Computed values

wolframite nickel(II) tungstate(010) slab, 5.6 Å thick film
functional: DFT (PBEsol)
remark: not the ground state
net magnetization: 0.33 μ_B/atom

Mn2CdBr6 (space group P-31m)
functional: DFT (LDA)
net magnetization: 1.11 μ_B/atom